Calculated properties

compound & symmetry & case & functional & remark & result \\
\hline
p(2×2) buckled-dimer reconstruction of clean Si(100) & - & band of the N-C stretch of CH3 bonded to N (mixed with the rock of CH3 bonded to N; N-C stretch of CH2 bonded to C and N; the higher in wavenumber of 2 such; one mode per cell) at the reacting site after the step Hf(NEtMe)4 → Hf(NEtMe)3* + NEtMe*, 1.2 nm² cell & rev-vdW-DF2 & the product may have lower forms & ω$_{harm}$ 1144 cm-1 \\
breakdown of Zn(C$_2$H$_5$)$_2$* into Zn(C$_2$H$_5$)* and C$_2$H$_5$* on an Ir(111) surface carrying a preadsorbed F layer of 11.6 atoms per nm² & - & 1.03 nm² cell & RPBE//rev-vdW-DF2 & a reactant or product has no intact minimum; further bonds break past the saddle & E$_{TS}$ relative to the gas-phase reactant -1.27 eV \\
gaseous S(OH) & - & name: hydroxosulfur & r2SCAN-D4//ωB97X-D3(BJ) & not checked against measurements & vertical ionisation energy (VIE) 9.49 eV; ionization energy (adiabatic) 9.31 eV; vertical electron affinity 1.21 eV; adiabatic EA 1.47 eV; vertical detachment energy of the anion 1.63 eV \\
non-crystalline In-Zn oxide of metal composition In:Zn = 1:3 & - & Zn atom (neighbours O at 1.99, 1.99 and 1.99 Å; H at 1.62 Å; nearest metal Zn at 2.91 Å; 1.62 Å from the defect) at interstitial H (charge -1; as H on metal; nearest metals Zn at 1.6 Å, Zn at 1.8 Å, In at 2.2 Å, Zn at 2.6 Å and Zn at 3.4 Å) & r2SCAN ΔSCF & not checked against measurements; a learned potential made the glass; usually not the lowest form at this charge; includes a lasting rearrangement of the glass; without the cell's charged background, about 0.2 eV higher per unit of positive charge & E$_B$(Zn 2p) − ⟨E$_B$(Zn 2p, defect-free film)⟩ 0.29 eV \\
N on O's site in amorphous In-Zn oxide (In:Zn = 1:5) & - & at an O site originally bonded to Zn at 1.98 Å, Zn at 2.01 Å, In at 2.16 Å, In at 2.23 Å, Fermi level at the conduction band minimum, against ½N2 and ½O2 & HISS & a learned potential made the glass; not checked against measurements, and a related check on crystals missed; one site in one model & formation energy in charge state +1 5.87 eV; formation energy in charge state -1 3.79 eV \\
monoclinic ordered Hf$_{0.5}$Zr$_{0.5}$O$_2$ & Pc, #7 & H interstitial adjacent to Al incorporated on the Zr sublattice, polar orthorhombic phase, Hf and Zr in alternate (001) planes, charge 0, atom: Al with 6 O at 1.88 to 2.02 Å, part of the defect & HSE06 ΔSCF on r2SCAN geometries & such values missed their lab check, which had only other elements & Al 2p core-level shift with respect to Al_Hf in the -1 charge state 0.01 eV \\
MoSi2 & - & step along [1-11] on the (110) surface, C11b structure, unreconstructed, one layer high, from the vicinal (4 3 -1) surface with terraces 13.7 Å wide, second lowest-energy edge termination in PBEsol at midway chemical potentials, whose least coordinated atom is Si with 5 neighbours, with 1 more Si atom per period than the crystal and its terraces would have & RPBE on rescaled PBEsol geometries & such dipoles came out smaller than the few measured ones & dipole moment per step-edge period μ$_{step}$ (positive for a work function decrease) -0.632 D \\
two-atom system of uncharged S and Pt in free space & - & lowest electronic state found, relative to the separate atoms & scalar-relativistic ωB97M-V & not checked against measurements; lacks spin-orbit coupling, which matters here & pair interaction energy at an interatomic distance of 1 Å 127.8 eV; pair interaction energy at an interatomic distance of 1.1 Å 77.35 eV; pair interaction energy at an interatomic distance of 1.2 Å 46.44 eV; pair interaction energy at an interatomic distance of 1.3 Å 27.07 eV; pair interaction energy at an interatomic distance of 1.4 Å 14.75 eV; pair interaction energy at an interatomic distance of 1.5 Å 6.891 eV \\
amorphous In-Ga-Zn oxide (In:Ga:Zn = 4:2:3) & - & In atom (bonded to 4 O; 2.86 Å from the defect) at an O vacancy holding one H (charge -1; as H on metal; the missing O was bonded to 1 In, 1 Ga and 1 Zn; nearest metals Zn at 1.8 Å, In at 1.8 Å, In at 2.8 Å, In at 2.9 Å and Ga at 3.1 Å) & r²SCAN & not checked against measurements; a learned potential made the glass; metals trap two of the electrons, and in HSE06 such forms are almost never as stable as charge +1; without the cell's charged background, about 0.2 eV higher per unit of positive charge; with the core hole its sign may differ & initial-state contribution to the In 1s binding energy shift from the average over In atoms in the defect-free film 0.32 eV; defect-induced initial-state shift in the In 1s binding energy of the same atom -0.04 eV \\
monocation [Ni(NH$_3$)$_2$(OH)(H$_2$O)$_3$]⁺ in water solution & - & octahedral, triplet & B3LYP-D4/C-PCM with no outer waters & - & maximum harmonic frequency ω$_{max}$ 3826 cm-1 \\
HfO$_2$/SiO$_2$ bilayer on (001)-oriented Si$_{0.75}$Ge$_{0.25}$ epitaxially strained to the Si lattice & - & added P atom (bonded to 1 O at 1.66 Å, 1 Si at 2.29 Å and 1 Ge at 2.33 Å; 0.5 Å into the Si0.75Ge0.25 from the Si0.75Ge0.25/SiO2 interface at the channel's upper face) at a Si dangling bond (backed by one Ge, one O and one Si) with P in place of the Si (charge 0; 0.5 Å into the Si0.75Ge0.25 from the Si0.75Ge0.25/SiO2 interface at the channel's upper face) in a stack & PBEsol ΔSCF on HSE06 geometries & atoms' shifts narrowly missed their lab check; one small model of the interface; the alloy is an ordered stand-in & energy separation between the P 2p3/2 core level and the Si$_{0.75}$Ge$_{0.25}$ VBM, after calibration to one experimental XPS peak 130.08 eV \\
transition state of the gas-phase reaction Mo(CO)5 + HOSiH2OSiH2OH → MoH(OSiH2OSiH2OH)(CO)5 & - & singlet path; second reactant: a molecular model of a pair of neighbouring silanols; surface modeled: silica & ωB97X-D3(BJ) & - & unsigned imaginary frequency ν$_i$ 1201 cm-1; r(C–H) for the extra bond linking the two reactants 1.63 Å; Mayer bond order (MBO) of the additional C–H bond linking the reactants 0.21; Hirshfeld partial charge summed over the first reactant's atoms 0.25 e \\
reaction Ru(CH2CHCH2)2(cod)* → Ru(CH2CHCH2)(CH2CHCH)(cod)* + H* on Ru(0001) & - & cod: 1,5-cyclooctadiene & harmonic transition-state theory on rev-vdW-DF2 & this method missed its lab check on barriers; it probably has a faster way to split & log10 of the rate constant of the forward reaction in s⁻¹ at 200 °C 11.8; log10 of the rate constant of the forward reaction in s⁻¹ at 300 °C 12.0; log10 of the rate constant of the forward reaction in s⁻¹ at 400 °C 12.2; log10 of the reverse reaction rate per site in s⁻¹ at unit coverages and 300 °C -12.9; log10 of the reactive sticking coefficient at 300 °C 0.0 \\
amorphous In-Ga oxide (In:Ga = 1:5) & - & In atom (neighbours O at 2.05, 2.12, 2.14, 2.19, 2.42 and 2.52 Å; nearest metal Ga at 2.95 Å; 4.65 Å from the defect) at an O vacancy (charge +1; the missing O was bonded to 3 Ga; nearest metals Ga at 1.7 Å, Ga at 1.8 Å, Ga at 2.3 Å, Ga at 2.7 Å and Ga at 3.4 Å) & HSE06 on r2SCAN geometries & not checked against measurements; a learned potential made the glass; the structure isn't a minimum in HSE06; this method's Ga and In couplings were 30 to 70% too small in two measured radicals; the isotropic part lacks core polarization; this form is never the stable one in HSE06 & Fermi contact term for ¹¹⁵In 43.5 MHz; ¹¹⁵In hyperfine coupling tensor principal component (smallest in magnitude) 39.6 MHz; intermediate-magnitude principal value of the ¹¹⁵In hyperfine tensor 40.3 MHz; ¹¹⁵In hyperfine coupling tensor principal component (largest in magnitude) 50.7 MHz \\
the gas-phase ion-pair formation e⁻ + InMeBr → InBr⁺ + CH3⁻ + e⁻ & - & - & ωB97M-V//ωB97X-D3(BJ) & not checked against measurements & thermochemical threshold E$_{th}$(0 K) 9.79 eV \\
amorphous Ta2O5 with 4.7 OH per nm², carrying the product of O-H* + Ru(dmbd)(CO)3 → O-Ru(CO)3(dmbd·H)* & - & H2 adsorbed, 1.27 nm² cell, gas at 10 Pa & transition-state theory on ωB97M-V//r2SCAN+rVV10 & not checked against measurements; one patch of a glass that a learned potential made; the precursor's own reaction is doubtful; the slab has a lower form & common logarithm of the fraction of sites occupied by the intact molecule at equilibrium at 250 °C, disregarding reactions -7.0 \\
the reaction HCOOH* → HCOO* + H* on Rh(111) precovered with 4.0 CH3C per nm² & - & 1.01 nm² cell & harmonic transition-state theory on RPBE//rev-vdW-DF2 & any barrier to entering the layer is left out & decadic logarithm of the reactive sticking coefficient at 300 °C in the absence of blocking by the layer -5.6 \\
amorphous InGaZnO$_4$ with a low mass density of 5.24 g cm⁻³ & - & Ga atom (bonded to 4 O; 3.65 Å from the defect) at interstitial H (charge -1; as H on metal; nearest metals Zn at 1.7 Å, Zn at 1.8 Å, Zn at 2.9 Å, In at 3.0 Å and Ga at 3.6 Å) & LAK on r2SCAN geometries & such values missed their lab check; a learned potential made the glass; usually not the lowest form at this charge; includes a lasting rearrangement of the glass & C_Q(⁷¹Ga) 5.6 MHz \\
amorphous In-Ga-Zn oxide (In:Ga:Zn = 1:3:2) & - & O atom (bonded to 2 Ga and 1 Zn; 3.81 Å from the defect) at an O vacancy holding one H (charge -1; as H on metal; the missing O was bonded to 2 In and 1 Ga; nearest metals Ga at 1.8 Å, In at 1.8 Å, In at 2.0 Å, Ga at 3.2 Å and Ga at 3.2 Å) & HSE06 on r2SCAN geometries & such values missed their lab check; a learned potential made the glass; it may ionize in a larger cell; metals trap two of the electrons, and in HSE06 such forms are almost never as stable as charge +1 & ¹⁷O quadrupolar coupling constant C_Q 5.52 MHz \\
isolated Cr atom on substrate-free 1H-WS$_2$ single layer with two side-by-side through-thickness S divacancies & - & - & RPBE on r2SCAN+rVV10 geometries & the same calculation in r2SCAN+rVV10 missed its lab check & binding strength at the deepest site, measured from the isolated atom (positive if bound) 2.28 eV; relative energy of the deepest site (zero: adatom on pristine sheet) -1.74 eV \\
RhSi & P213 & free-standing 0.54 nm thick (111) film, 8 atomic layers, unlike faces with the top one Rh-terminated and cut 0.81 Å above the next Si layer, 300 K, current along [10-1] & PBEsol + non-self-consistent spin-orbit coupling on rescaled r2SCAN geometries & not checked against measurements & ballistic conductance per width G/W at -0.2 eV relative to the Fermi level 1.86 G₀/nm; ballistic conductance per width G/W at -0.1 eV relative to the Fermi level 2.39 G₀/nm; ballistic conductance per width G/W at +0.1 eV relative to the Fermi level 2.24 G₀/nm; ballistic conductance per width G/W at +0.2 eV relative to the Fermi level 1.85 G₀/nm \\
gas-phase reaction W(NEt2)6 → WH(NEt2)5 + EtN=CHMe & - & - & PBE0-D3(BJ) & not checked against measurements & ΔH‡ (298 K), one step 225.9 kJ mol⁻¹; ΔS‡ (298 K, 1 bar), one step -4 J/(mol K) \\
amorphous In-Ga-Zn-O (In:Ga:Zn = 5:1:6) & - & O atom (neighbours In at 2.06 Å (which has 4 O), Zn at 2.10 Å (4 O), In at 2.19 Å (6 O), In at 2.32 Å (5 O)), defect-free, quenched sample 4, 1 eV broadening, energy scale calibrated to ZnO's measured peak & LAK with a full core hole on r2SCAN geometries & not checked against measurements; a learned potential made the glass & O K-edge absorption cross section at the 1st of 2 peaks 0.80 Mb; σ$_{peak}$ (O K-edge, 2nd of 2 peaks) 0.80 Mb \\
a-HfO$_2$ with a surface OH coverage of 6.7 per nm² & - & dichlorobis(cyclopentadienyl)hafnium adsorbed on a full inhibitor layer of bis(dimethylamino)dimethylsilane (bound by SiMe2(NMe2)2 + H* → SiC4H12N* + C2H7N; 1.7 per nm²), 1.19 nm² cell, gas at 10 Pa & transition-state theory on r2SCAN+rVV10 & not checked against measurements; one patch of a glass that a learned potential made; with estimated vibrations & common logarithm of the fraction of sites occupied by the intact molecule at equilibrium at 250 °C, disregarding reactions -8.2 \\
Si(001)-(2×1) with spectator H adatoms and a single C atom buried directly below the reaction site & - & reaction SiHCl3(g) → SiHCl2* + Cl* (dissociative adsorption) at the two atoms of one dimer (bare Si and bare Si), 2.36 nm² cell & r2SCAN+rVV10 & - & change in activation energy on including ZPE, with the adsorbed state as the initial state -0.01 eV; ZPE correction to the transition state energy, referenced to the separated reactants 0.00 eV; ΔE$_{ZPE}$ of adsorption, prior to reaction 0.01 eV; zero-point energy correction to the reaction energy from the separated reactants to the product 0.03 eV \\
dangling bond on twofold Si-coordinated N with F added near the Si$_4$O$_5$N$_2$/Si(001) interface & - & 4.5 Å into the amorphous Si4O5N2 from interface 2 & HISS & one site in one model; the site was built around H, so may be tight; a lower structure may be missing; not checked against measurements & F binding energy at fixed charge state q = 0 (free-atom reference, positive = bound) 2.76 eV; energy gained on binding a free fluorine atom when the Fermi level lies at the valence band maximum of silicon 2.71 eV; binding energy E$_b$ with respect to a free F atom (E$_F$ at Si mid-gap, E$_b$ > 0 if bound) 2.01 eV; binding energy relative to an isolated F atom with the Fermi level at the Si conduction band minimum (positive = bound) 1.30 eV \\
a-SiO$_2$ with 1.4 free OH/nm² & - & one impact of a neutral 50 eV Ar atom, incident at 30° from the normal, on a line that passes 1.84 Å from O 1.0 Å below the top and 1.53 Å from O 2.8 Å below the top, slab at 0 K & r2SCAN molecular dynamics & one trajectory, not a mean; a learned potential made the glass & projectile–H distance of closest approach 2.70 Å; projectile–O distance of closest approach 1.63 Å; projectile–Si distance of closest approach 1.83 Å; max. recoil KE of any O slab atom 8.62 eV; max. recoil KE of any Si slab atom 1.63 eV; max. recoil KE of any H slab atom 0.17 eV \\
initially bare AlN(10$\bar{1}$0) with 2.2 N per nm² removed and 3 F put in place of each & - & removal of one surface atom as AlF3(g), 0.93 nm² cell & RPBE//r2SCAN+rVV10 & not checked against measurements; an upper bound & energy cost of removal at the easiest site found, with any ligands abstracted from the surface 6.21 eV \\
Si-O bond breaking by HF (aqueous, SiO_xN_y cluster model SiF$_3$-OSi(NH$_2$)$_3$) & - & 3 further explicit waters, etchant at 1 mol/L, associative path & LC-ωPBE-D3(BJ)/SMD//B3LYP-D4 & this method missed its lab check & Gibbs free energy of association of the separated reactants into the reactant complex at 25 °C 7.4 kJ mol⁻¹; Gibbs energy change from the separated reactants to the first intermediate (adduct) at 25 °C -16.9 kJ mol⁻¹; ΔG(TS2, 2 H transfers) vs. separated reactants at 25 °C -11.5 kJ mol⁻¹; G$_{rel}$ of intermediate 2 (adduct, 25 °C, reference: reactants at infinite separation) -31.7 kJ mol⁻¹; Gibbs free energy change from the separate reactants to transition state 3 (forming the Si–F bond and transferring H) at 25 °C 6.4 kJ mol⁻¹; ΔG(separated reactants → adduct IM3) at 25 °C -28.0 kJ mol⁻¹ \\
pristine p(2×2)-reconstructed Ge(100) with buckled dimers & - & B atom (in BCl2; bonded to 2 Cl, and to Ge of the surface) of reacted BCl3 (split into BCl2 (on Ge) and Cl (on Ge)), coverage 0.78 per nm² & r2SCAN ΔSCF on r2SCAN+rVV10 geometries & not checked against measurements; other products may be lower; less sure, as electrons probably drifted into a level that the hole pulls down & E$_B$(B 1s) − E$_B$(B 1s of B bonded to 3 Cl in gas-phase BCl$_3$) -4.07 eV; B 1s final-state shift (screening part only) vs. B bonded to 3 Cl in BCl$_3$(g) -3.03 eV \\
third transition state in the aqueous cleavage of the Ge-O bond of Ge(OH)3-OSiH3 (a cluster model of SiGe's oxide) by acid hydrolysis with H3O⁺ & - & 3 further explicit waters, etchant at 1 mol/L, associative path; at this point: Ge-O breaks and H transfer & ωB97M-V/SMD//B3LYP-D4 & - & Ge-O WBO (bond to leaving group) 0.14; IAO charge on the central Ge atom 1.77 e; IAO partial charge of the leaving oxygen atom -0.88 e \\
HfCl$_4$ on the fluorinated β-Ga$_2$O$_3$(010) surface carrying 2.9 terminal and 8.7 bridging F atoms per nm² & - & coverage 0.73 per nm², intact & r2SCAN+rVV10 & the surface is metastable, as it has a lower form; at best metastable, as a reacted form is lower in r2SCAN+rVV10; a bond of the surface opens & closest bonding distance of adsorbate Cl to surface Ga 2.22 Å; closest bonding distance of adsorbate Hf to surface F 2.16 Å; closest bonding distance of adsorbate Hf to surface O 2.28 Å; largest Hf-Cl bond length change upon adsorption 0.384 Å \\